An O atom (bonded to 1 Ga and 2 Zn; to 1 Ga and 3 Zn without the defect; 3.49 Å from the defect) at interstitial H (charge -1; as a hydroxyl; nearest metals Ga at 2.4 Å, Zn at 2.6 Å, Zn at 2.7 Å, Zn at 2.8 Å and Zn at 2.8 Å) in amorphous Ga-Zn oxide (Ga:Zn = 1:5) was studied in LAK on r2SCAN geometries (remark: such values missed their lab check; a learned potential made the glass; metals trap two of the electrons, and in HSE06 such forms are almost never as stable as charge +1; includes a lasting rearrangement of the glass), where its C_Q (e²qQ/h) of ¹⁷O equals 4.44 MHz. Within r²SCAN, an In atom (bonded to 5 O; 3.99 Å from the defect) at an O vacancy with one H 3.6 Å away (charge -1; as H on metal; the missing O was bonded to 2 In, 1 Ga and 1 Zn; the metals nearest to the vacant site are Zn at 1.8 Å, In at 1.8 Å, Zn at 2.5 Å, In at 2.7 Å and In at 3.5 Å) in In-Ga-Zn oxide (amorphous, 4:1:1 metal atomic ratio) (remark: not checked against measurements; a learned potential made the glass; it may ionize in a larger cell; metals trap two of the electrons, and in HSE06 such forms are almost never as stable as charge +1; without the cell's charged background, about 0.2 eV higher per unit of positive charge; with the core hole its sign may differ) is found to have an In 1s binding energy shift in the initial-state approximation, relative to the In mean in the pristine film of 0.28 eV and a defect-induced initial-state shift in the In 1s binding energy of the same atom of 0.24 eV. Ge impurity in TiC (space group Fm-3m) (chemical potentials bounded by the elemental phases or spontaneous vacancy formation, competing compounds not considered) was studied in optB86b-vdW on r2SCAN geometries (remark: not checked against measurements), where its equilibrium interstitial diffusion activation energy Q in the Ti-rich limit, measured from its lowest-energy site equals 7.25 eV and its equilibrium interstitial diffusion activation energy Q in the C-rich limit, measured from its lowest-energy site equals 6.39 eV. Within r2SCAN+rVV10, a 4-atom Rh cluster on bare IrO2(110) (lowest flat-lying form) (remark: may include a change of the surface itself; the thin slab distorts) is found to have a shortest intracluster Rh–Rh distance of 2.40 Å, a shortest distance to a surface O atom of 2.07 Å, a net Bader charge of the cluster of 1.45 e, a total Hirshfeld spin moment of the cluster of 4.2 μB and a metal–support adhesion energy of the whole cluster, with the free cluster held in its adsorbed shape (positive if bound) of 9.97 eV. A Ga atom (bonded to 5 O; 3.44 Å from the defect) at an O vacancy holding one H (charge -1; as H on metal; the missing O was bonded to 3 Ga; nearest metals Ga at 1.6 Å, Ga at 1.9 Å, Ga at 2.1 Å, Ga at 3.2 Å and Ga at 3.4 Å) in Ga2O3 in the amorphous phase was studied in r²SCAN (remark: not checked against measurements; a learned potential made the glass; metals trap two of the electrons; without the cell's charged background, about 0.2 eV higher per unit of positive charge; with the core hole its sign may differ), where its Ga 1s binding energy shift in the initial-state approximation, relative to the Ga mean in the pristine film equals -0.03 eV and its defect-induced initial-state shift in the Ga 1s binding energy of the same atom equals 0.03 eV. The removal of one surface atom as CH2(g) on diamond(100)-(2×1) with one H per dimer atom, HF coverage 3.0 nm⁻² (lateral cell area of 1.01 nm²) was studied in r2SCAN+rVV10 (remark: not checked against measurements; a rebuilt layer, which a real surface needn't reach; an upper bound), where its minimum removal energy over the sites sampled, any ligands coming from the surface equals 5.95 eV. Ru(acac)2(CO)2 adsorbed on Ru(10-15) precovered with 5.9 Al per nm² (1.69 nm² cell, acac: acetylacetonate) was studied in rev-vdW-DF2, where its longest ruthenium-oxygen bond length in the adsorbate equals 2.16 Å and its longest ruthenium-carbon bond length in the adsorbate equals 2.03 Å. Within HSE, interstitial O near the orthorhombic HfO2(100)/amorphous SiO2 interface (0.1 Å into the orthorhombic HfO2 from interface 1, bonded to 1 Hf + 1 O at charge +1, bonded to 1 Hf + 1 Si at charge -2) (remark: one site in one model; a metastable level; this method missed its lab check) is found to have an ε(-1/-2) − E_VBM, a-SiO2 of 2.09 eV and a depth of the (-1/-2) defect level below the conduction band edge of amorphous SiO2 of 5.38 eV.